Computed values

LiTeI4 (Cccm) was studied in r2SCAN+rVV10, where its mean atoms-in-molecules (AIM) basin volume for Li equals 4.2 Å3, its mean atoms-in-molecules (AIM) basin volume for Te equals 26.1 Å3 and its mean atoms-in-molecules (AIM) basin volume for I equals 46.9 Å3. Sr2In7Ga (P-4m2) was studied in r²SCAN, where its mean atoms-in-molecules (AIM) basin volume for Sr equals 22.7 Å3, its mean atoms-in-molecules (AIM) basin volume for In equals 30.3 Å3 and its mean atoms-in-molecules (AIM) basin volume for Ga equals 26.1 Å3.